Computed values

| crystal | symmetry | system | method | remark | highest-frequency Γ mode without LO–TO splitting [1/cm] |
|---|---|---|---|---|---|
| palmierite-type Ba₃V₂O₈ | - | - | GGA-PBEsol | without LO-TO splitting | 861 |
| SnGe8C3 | Pmm2 | - | r²SCAN | without LO-TO splitting | 683 |
| Cd₅Hg₂S₆Se | #44 | +2% uniaxial strain along [100] | Stillinger-Weber (force field) | without LO-TO splitting | 379 |
| Cs2K2BeAs2 | R-3m | - | GGA-PBEsol | without LO-TO splitting | 775 |
| Nb₄GaSi | #97 | - | r²SCAN | without LO-TO splitting | 386 |
| Ga₂AlB₂N₅ | #160 | - | GGA-PBEsol | without LO-TO splitting | 1171 |
| BaAuPb₃ | #107 | - | r²SCAN | without LO-TO splitting | 121 |
| PdNi2Ga | P4/mmm | - | PET-OMat-S (machine-learned potential) | without LO-TO splitting | 253 |